First-principles data

Calculations on an O atom (of a hydroxyl; neighbours Ga at 1.87 Å (which has 4 O), Ga at 2.05 Å (5 O); H at 0.997 Å; 1.0 Å from the defect) at interstitial H (charge +1; as a hydroxyl; nearest metals Ga at 2.2 Å, Ga at 2.5 Å, Ga at 2.7 Å, In at 2.8 Å and Ga at 3.3 Å) in amorphous oxide with a metal composition of In:Ga:Zn = 2:2:1 (1 eV broadening, energies calibrated against the measured ZnO peak) with LAK with a full core hole on r2SCAN geometries (remark: not checked against measurements; a learned potential made the glass) yield a peak absorption cross section at the oxygen K edge (1st peak out of 3) of 1.06 Mb, a σ_peak (O K-edge, 2nd of 3 peaks) of 1.29 Mb and a σ_peak (O K-edge XAS, peak 3 of 3) of 0.82 Mb.